DFT results

DFT-r2SCAN predicts that Mo2Al (P-3m1) has a net moment of 0.0 μB per atom.
the study of doping limits (r²SCAN+rVV10, against HSE06's band edges) gives HgCd2Te2Se (Cmc21) a n-type doping limit below the conduction-band bottom of -0.33 eV and a p-type doping limit above the valence-band top of -0.23 eV.
DFT-r2SCAN predicts that BeGeN2 (Pca21) has a net moment of 0.0 μB per atom.
DFT-r2SCAN gives NiGa7Si8O28 (P1) a largest atomic moment of 1.96 μB, a magnetisation of 0.00 T and a lead of parallel spins over the best other order of -3 meV per magnetic atom.
a hydrogen-like model (on r²SCAN's band mass) predicts that Ti incorporated on the Bi sublattice in Bi2O3 (P-421c) (remark: a hydrogen-like estimate) has a defect's donor level by HSE06, below the conduction-band bottom of 0.00 eV and a defect's deepest level by HSE06, from the nearer band edge of 0.00 eV.
r²SCAN+rVV10, against HSE06's band edges gives Sb on Te's site in MgZnTe2 (P-4m2) a defect's donor level, below the conduction-band bottom of 2.44 eV, a defect's acceptor level, above the valence-band top of 0.89 eV and a defect's deepest level, from the nearer band edge of 0.89 eV.
r²SCAN+rVV10 gives InSe (P-3m1) a net moment of 0.0 μB per atom.
r²SCAN+rVV10 gives Rb2HfSe3 (C2/c) a shear modulus of 10 GPa and a Young's modulus of 26 GPa.
RPBE predicts that the (001) surface of Zr4AlGe7 (I-4m2) has an adsorption energy of H by RPBE of 0.17 eV, an adsorption energy of OH by RPBE of -0.266 eV and an adsorption energy of H less that of OH by RPBE of 0.44 eV.
r²SCAN+U gives YSc7Cr8Te8O48 (P-1) a density of 5.31 g/cm³ and an energy above competing phases of 22 meV/atom.
DFT-r2SCAN predicts that the (001) surface plane of BiZrO4 (P-1) has a surface energy of 0.8 J/m².
DFT-r2SCAN predicts that PbTi(BO3)2 (R-3) has a density of 5.42 g/cm³, an energy above competing phases of 5 meV/atom and a cohesive energy of 6.25 eV/atom.
r²SCAN+rVV10 gives Mg5O(OH)8 (P-3m1) a bulk modulus of 64 GPa.
HSE06+D3 gives AgAl3As2Te2 (P-4m2) a calculated least direct gap of 1.59 eV, a calculated band gap with spin-orbit coupling of 1.40 eV, a density of 4.84 g/cm³ and an energy above competing phases of 30 meV/atom.
r²SCAN+rVV10 predicts that Sr3Bi2Te2S4 (R-3m) has a net moment of 0.0 μB per atom.
DFT-r2SCAN predicts that interstitial S in HfNb3C4 (Pm-3m) has a change of the cell's net moment with one S atom added of 0.00 μB.
DFT-HSE06 predicts that Ag2TiO3 (C2/m) has an energy of formation of -1.6 eV per atom.
DFT-r2SCAN predicts that Pd6Au3Te (P21/m) has an energy of formation of -0.2 eV per atom.
DFT-r2SCAN predicts that Y2TiO5 (Cmc21) has a density of 4.36 g/cm³, an energy above competing phases of 118 meV/atom and a cohesive energy of 7.00 eV/atom.
r²SCAN, against HSE06's band edges gives F incorporated on the O sublattice in sinoite (Si2ON2) a defect's donor level, below the conduction-band bottom of 2.70 eV, a depth of F's deepest level of 2.70 eV and a defect's acceptor level, above the valence-band top of 3.90 eV.
r²SCAN+rVV10 gives ZrGeTe3 (C2/m) a bulk modulus of 28 GPa.
r²SCAN+rVV10, against HSE06's band edges gives Sb incorporated on the I sublattice in AcH2I (P-3m1) a defect's donor level, below the conduction-band bottom of 2.00 eV, a defect's acceptor level, above the valence-band top of 2.44 eV and a defect's deepest level, from the nearer band edge of 1.51 eV.
DFT-r2SCAN gives PtCu24Al7 (Imm2) a net moment of 0.0 μB per atom.
DFT-r2SCAN gives Gd12Nb3AsO28 (C2/m) a density of 7.54 g/cm³, an energy above competing phases of 10 meV/atom and a cohesive energy of 6.83 eV/atom.
r²SCAN+rVV10 predicts that the (21-30) surface plane of RaTaS3 (P63/mmc) has a surface energy of 0.5 J/m².
DFT-r2SCAN gives Sm3Co2Ge7 (Cmmm) (remark: 4f moments left out) a net moment of 0.0 μB per atom.
r²SCAN+rVV10 predicts that the (0001) surface of LaRhI (P-3m1) has an ionization potential of 4.8 eV.
DFT-r2SCAN gives MnGe2 (I4/mcm) a density of 7.29 g/cm³, an energy above competing phases of 172 meV/atom, a cohesive energy of 3.59 eV/atom and a states at Fermi level of 0.46 per eV per atom.
DFT-r2SCAN gives Y3Cu11 (Immm) a net moment of 0.0 μB per atom.
DFT-r2SCAN predicts that Zr3GeN (Cmcm) has an elongation of the equilibrium shape of 1.18, a flatness of the equilibrium shape of 1.03, a share of the equilibrium shape on its main form of face of 46 %, a mean surface energy of the equilibrium shape of 1.872 J/m², a formation energy of a 5 nm particle of -1.047 eV per atom and a sphericity of the equilibrium shape of 0.92.
DFT-r2SCAN predicts that K2TiS3 (C2/c) has a volume of 27 Å³ per atom.
HSE06+D3 predicts that Sb2Te3 (R-3m) has a calculated least direct gap of 0.20 eV, a calculated band gap with spin-orbit coupling of 0.16 eV, a density of 6.84 g/cm³ and an energy above competing phases of -34 meV/atom. In experiments on it, the band gap is 0.3 eV (rhombohedral) and the density is 6.505 g/cm³ (trigonal).